First-principles data

* amorphous mixed oxide of indium, gallium and zinc in the atomic proportions 2:1:3, O atom (bonded to 2 In and 2 Zn; 3.76 Å from the defect) at an O vacancy (charge +2; the missing O was bonded to 1 In, 1 Ga and 2 Zn; nearest metals Zn at 2.2 Å, Ga at 2.3 Å, Zn at 2.4 Å, In at 2.6 Å and Zn at 3.4 Å): LAK on r2SCAN geometries (remark: such values missed their lab check; a learned potential made the glass) NQCC C_Q for ¹⁷O -3.00 MHz
* hexagonal La2O3 (space group P-3m1), Zn on La's site, charge 0, spin 1/2, about Cs symmetry, nucleus: O with 4 La at 2.38 to 2.46 Å, 2.97 Å from the atom with the most spin, mean of 2 alike: r2SCAN on HSE06 geometries (remark: a lower, rearranged state exists; in a test radical the isotropic part was over 25% off the all-electron value) ¹⁷O hyperfine coupling (A_xx + A_yy + A_zz)/3 -4.01 MHz, uniaxial hyperfine constant b of the oxygen-17 nucleus (A∥ = a + 2b) -5.23 MHz
* layered hexagonal phase of AlN containing lithium at 8.33% and vanadium at 8.33% of the cation sites, constrained to stay flat, fully relaxed, single Al₄₀Li₄V₄N₄₈ SQS: HSE06 on r2SCAN+rVV10 geometries (remark: not checked against measurements) valence band edge relative to the wurtzite VBM, with levels aligned at the anions 0.66 eV, CBM offset from the wurtzite phase with alignment at the anions 0.80 eV
* bare anatase-phase TiO₂ (101) substrate, C atom (bonded to 2 O and C) of intact adsorbed acetic acid, at a coverage of 0.86/nm²: r2SCAN on r2SCAN+rVV10 geometries ground-state Bader charge of C 1.62 e
* surface reaction CH₂CCHC_ads → CH₂C_ads + CHC_ads on Ir(111) with a N precoverage of 3.9 × 10¹⁴ atoms/cm², 1.03 nm² of surface per periodic cell: harmonic transition-state theory on rev-vdW-DF2 (remark: this method missed its lab check on clean surfaces' barriers) log10 k_fwd (s⁻¹) at 200 °C -1.0, log10 k_fwd (s⁻¹) at 300 °C 1.6, log10 k_fwd (s⁻¹) at 400 °C 3.4, log10 of the reverse reaction rate per site in s⁻¹ at unit coverages and 300 °C 4.1
* alpha-quartz SiO₂, Tc dopant on a Si site (TcSi), charge 0, spin 1/2, about C2 symmetry, nucleus: Si with 4 O at 1.60 to 1.62 Å, 3.16 Å from the atom with the most spin, mean of 2 alike: r2SCAN on HSE06 geometries (remark: the ground state is unsure) Voronoi spin population of the atom 0.004 electrons
* P21/c HfO₂ with 6.25% of the cations replaced by Mg, charge-balanced by O vacancies at 3.12% site concentration, in-plane lattice fixed to the polar phase's (111) plane at +2% biaxial strain, most stable orientation of this phase, one Hf₃₀Mg₂O₆₂ special quasirandom structure: r²SCAN (remark: not checked against measurements) energy above the polar Pca2_1 film -5.2 meV per formula unit
* the aqueous cleavage of the Si-Ge bond of Si(OH)2F-GeH3 (a cluster model of SiGe) by OH⁻, 3 further explicit waters, etchant at 1 mol/L, associative path: ωB97M-V/SMD//B3LYP-D4 (remark: this method missed its lab check; ωB97M-V's barriers for Ge and SiGe are far above those from measured etch rates) ΔG‡(25 °C, largest rise from reactants or any earlier minimum) 51.3 kJ mol⁻¹, decadic logarithm of the Eyring–Polanyi rate per bond in s⁻¹ at 25 °C with etchant at 1 mol dm⁻³ 3.8, log k_2 (Eyring, per bond, k_2 in M⁻¹ s⁻¹, 25 °C, infinite dilution) 7.8
* reaction Rh(MeCp)* + O* → Rh(cyclo[C(CH2)CHCHCHCH])* + OH* on Rh(100): optB88-vdW//rev-vdW-DF2 (remark: this method puts whole depositions too far uphill; a ligand is bound by another atom than usual; an adsorbate's ring lies on the surface, and has nearly left its metal) Δ_rE for separately adsorbed species -0.47 eV
* zinc-blende GaAs (space group F-43m), Ag on Ga's site, net spin 2 μB at charge 0 and 1 μB at charge -1: HISS (remark: such values missed their lab check) relaxation energy in charge state 0, from the equilibrium geometry of charge state -1 0.12 eV, Huang–Rhys factor on the q = 0 potential energy surface, starting from the q = -1 structure 8.1, ħω_eff, charge state q = 0, along the 0/-1 configuration coordinate 14 meV, relaxation energy in charge state -1, from the equilibrium geometry of charge state 0 0.13 eV, Huang–Rhys factor on the q = -1 potential energy surface, starting from the q = 0 structure 8.5, ħω_eff, charge state q = -1, along the 0/-1 configuration coordinate 15 meV
* Sn_Mg-doped MgZnO₂ (Pmc21) at 6.25% site fraction, 1.3×10²¹ Sn/cm³, ordered alloy, neutral dopants in a periodic supercell, undoped r2SCAN lattice parameters, without SOC: r²SCAN (remark: not checked against measurements; the conduction band edge is ill-defined) doping-induced shift of the lowest level of the split conduction band edge -1.389 eV, lowest-sublevel spectral weight of the split conduction band minimum (CBM) 34 %, shift of the second-lowest split CBM level upon doping 0.559 eV, CB-edge spectral weight in the 2nd-lowest split level 63 %
* gallium zinc oxide (amorphous, 1 Ga per 5 Zn), Zn atom (bonded to 4 O; 2.77 Å from the defect) at interstitial H (charge -1; as a hydroxyl; nearest metals Zn at 2.3 Å, Zn at 2.5 Å, Zn at 2.8 Å, Zn at 3.0 Å and Zn at 3.4 Å): r²SCAN (remark: such values missed their lab check; a learned potential made the glass; metals trap two of the electrons, and in HSE06 such forms are almost never as stable as charge +1; includes a lasting rearrangement of the glass) QCC C_Q for Zn-67 24.4 MHz, quadrupolar asymmetry parameter η_Q 0.86